{"compound": "GaAlSb2", "space_group": "I-42d", "method": "HSE06", "remark": "doubtful: it includes the strain energy of another functional's geometry", "energy relative to the P-4m2 structure [meV/atom]": -0.56}